Computed values

r2SCAN+U (on a learned potential's structures, which DFT didn't relax again where its forces were small, with any size correction from that potential's own relaxations) predicts that tetragonal Sr2NiMoO6 (ion: Sr, by: vacancy, directions: 1) has a Sr vacancy migration barrier of 3.04 eV.